Computed values

Within DFT (r2SCAN), Ni5Cu (space group #187) is found to have an average volume per atom of 10.7 Å^3/atom.
SrMgZnSi2 (space group #131) was studied in PET-OMat-S (machine-learned potential), where its incompressibility equals 52 GPa.